Calculated properties

r2SCAN with the gap of HSE06, with independent particles run on T′-phase samarium copper oxide finished: film's extinction coefficient k at 193 nm = 0.35, film's refractive index n at 193 nm = 2.27, thickness for an optical density of 3 at 193 nm = 293 nm
r2SCANh run on AlBiCdTe (#31) finished: formation energy = -0.33 eV per atom